We ran DFT-PBEsol on TiNi₅BSi₂ (Amm2) and found that its mean distance from Ni to its 2 nearest neighbours is 2.199 Å.